Computed values

According to PBEsol+DMFT, CoRuMnV(1 1 0) surface (F$\bar{4}$3m) (4.1 Å thin film) has a largest long-lived d-shell local moment in the paramagnetic state of 3.844 Bohr magnetons and a largest instantaneous d-shell magnetic moment of 3.950 Bohr magnetons.

At the HISS level, K$_3$BAs$_2$(1 1 0) surface (C2/c) (19.0 Å thin film) shows a theoretical E$_{gap}$ of 1.99 eV.

According to WC, the (100) surface of BeCN2 (I-4m2) (8.9 Å film) has a conduction band minimum below the vacuum level of 2.12 eV.

According to HSE06+D3(BJ), a V$_{\mathrm{Se}}^{×}$ center in SnTaS$_3$Se (P3m1) (24-site supercell) has an electronic density of states near the Fermi level (within about 0.4 eV) of 0.122 states/eV per atom.